Calculated properties

formula & symmetry & method & result \\
\hline
TaTi2Ru3 & P4/mmm & r2SCAN meta-GGA & volume 14.8 Å³ per atom \\
ordered MgS₀.₅Se₀.₅ & R3̄m & MN12-SX & calculated band gap 3.42 eV \\